Simulation summary

## monoclinic HfO2 in P21/c, Y on Hf's site next to interstitial Li, charge 0
DFT-r2SCAN results
remark: such values missed their lab check, which had only other elements
initial-state Hf 4f core-level binding energy shift relative to the pristine crystal for an atom 2.0 Å from the defect center: 0.02 eV
initial-state Hf 4f core-level binding energy shift relative to the pristine crystal for an atom 2.3 Å from the defect center: 0.02 eV
initial-state Hf 4f core-level binding energy shift relative to the pristine crystal for an atom 4.6 Å from the defect center: 0.12 eV